With r2SCAN, we obtain for an ordered alloy with Ga on 1 of 16 Ge sites in Ge [Fd-3m] (neutral Ge15Ga cell of symmetry R3m, in tension along [111], other stresses relaxed) a transverse strain perpendicular to the loading direction and to [1-10] at 15% tensile strain of -1.7 %, a transverse strain perpendicular to the loading direction and to [1-10] at 17.5% tensile strain of -1.8 %, a transverse strain perpendicular to the loading direction and to [1-10] at 18.6% tensile strain of -1.9 %, a transverse strain perpendicular to the loading direction and to [1-10] at 20% tensile strain of -2.0 % and a transverse strain perpendicular to the loading direction and to [1-10] at 22.5% tensile strain of -2.3 %.